DFT results

HfZrO4 (HZO) (space group Pc), carbon-on-oxygen substitution adjacent to a silicon-on-hafnium substitution, polar orthorhombic phase, Hf and Zr in alternate (001) planes, charge +1, spin 1/2, on the O site with 2 Hf and 1 Zr at a mean 2.11 Å, about C1 symmetry, nucleus: Zr with 7 O at 2.02 to 2.87 Å and 1 C at 2.45 Å, 2.45 Å from the atom with the most spin by PBEsol on HSE06 geometries (remark: the isotropic part lacks core polarization) → axial hyperfine parameter b of ⁹¹Zr (defined by A∥ = a + 2b) 0.52 MHz
m-zirconium dioxide, gallium-on-zirconium substitution adjacent to a scandium-on-zirconium substitution, charge -1, spin 1/2, about C1 symmetry, nucleus: Zr with 7 O at 2.05 to 2.29 Å, 4.75 Å from the atom with the most spin by DD-PBE0 on HSE06 geometries (remark: this charge is never the stable one; the isotropic part lacks core polarization) → axial hyperfine parameter b of ⁹¹Zr (defined by A∥ = a + 2b) -0.64 MHz